{"formula": "Ba2OTe", "sg": "P4/nmm", "case": "P substituting for O, 1 in 8", "xc": "PBEsol", "substitution energy [eV]": 5.82}
{"formula": "InGa7P2As6", "sg": "Cm", "case": "bismuth-for-arsenic substitution (site 3 of 6), 1 out of 12", "xc": "OFR2", "remark": "doubtful: it includes the strain energy of another functional's geometry", "substitution energy [eV]": 1.15}
{"formula": "ordered In0.625Ga0.375As", "sg": "R3", "case": "aluminum-for-gallium substitution, 1 out of 6", "xc": "PBEsol", "substitution energy [eV]": -0.26}
{"formula": "Zr5CSb3", "sg": "P63/mcm", "case": "titanium-for-zirconium substitution (17-fold site), 1 out of 20", "xc": "r2SCAN+SOC", "substitution energy [eV]": 0.71}
{"formula": "C14 TaCo2", "sg": "P63/mmc", "case": "Sn substituting for Co (site 2 of 2), 1 in 24", "xc": "r²SCAN", "substitution energy [eV]": 0.83}
{"formula": "PbCd3Se3Te", "sg": "Pmm2", "case": "arsenic-for-tellurium substitution, 1 out of 4", "xc": "PET-OMat-S (machine-learned potential)", "substitution energy [eV]": 1.15}
{"formula": "B6As5Sb", "sg": "Pm", "case": "silicon-for-boron substitution (site 6 of 6), 1 out of 24", "xc": "r2SCAN+D4", "remark": "doubtful: it includes the strain energy of another functional's geometry", "substitution energy [eV]": 1.91}
{"formula": "Sc2ZrNi4Si4", "sg": "Immm", "case": "gallium-for-silicon substitution (6-fold site), 1 out of 16", "xc": "r²SCAN", "substitution energy [eV]": 0.95}